DFT results

When a Sn atom (in C4H13N2Sn; bonded to H and 2 N, and to O of the surface) of the adsorbed product of the step O-Sn(NMe2)3* → O-SnH(NMe2)2* + MeN=CH2 (earlier: Sn(NMe2)4 binds at O-H and loses NMe2 as HNMe2) on OH-terminated α-cristobalite SiO2(101) bearing 4.9 single Si–OH groups per square nanometer (coverage 0.61 per nm²) is calculated with PBEsol ΔSCF on r2SCAN+rVV10 geometries (remark: not checked against measurements; the product may have lower forms), the core-level Sn 3d5/2 binding-energy shift (relative to Sn bonded to 4 N in gaseous Sn(NMe2)4) is 1.60 eV.
When a Sn atom (bonded to 4 O) of gaseous tetrakis(tert-butoxo)tin (Sn(OtBu)4) (isolated molecule) is calculated with PBEsol ΔSCF on r2SCAN+rVV10 geometries, the core-level Sn 3d5/2 binding-energy shift (relative to Sn bonded to 4 C in gaseous SnMe4) is 0.81 eV.
We ran r2SCAN ΔSCF on r2SCAN+rVV10 geometries on a Sn atom (in C6H18N3Sn; bonded to 3 N, and to Ti of the surface) of reacted Sn(NMe2)4 (split into C6H18N3Sn (on Ti) and C2H6N (on Ti)) on clean (100) surface of TiN (coverage 0.86 per nm²) (remark: not checked against measurements; other products may be lower) and found that its core-level Sn 3d5/2 binding-energy shift (relative to Sn bonded to 4 N in gaseous Sn(NMe2)4, after adding the adsorbate-free surface's work function) is -2.48 eV, its initial-state part of the Sn 3d5/2 shift (relative to Sn bonded to 4 N in gaseous Sn(NMe2)4, after adding the adsorbate-free surface's work function) is -0.51 eV and its final-state (screening) part of the Sn 3d5/2 shift (relative to Sn bonded to 4 N in gaseous Sn(NMe2)4, after adding the adsorbate-free surface's work function) is -1.97 eV.
When a Sn atom (in C6H18N3Sn; bonded to 3 N, and to Co and 2 Si of the surface) of reacted Sn(NMe2)4 (split into C6H18N3Sn (on Co and Si) and C2H6N (on Si)) on CoSi2(111) without adsorbates, its outer trilayer consisting of one Co plane between two Si planes (coverage 0.91 per nm²) is calculated with RPBE ΔSCF on r2SCAN+rVV10 geometries (remark: not checked against measurements; other products may be lower), the core-level Sn 3d5/2 binding-energy shift (relative to Sn bonded to 4 N in gaseous Sn(NMe2)4, after adding the adsorbate-free surface's work function) is -0.30 eV.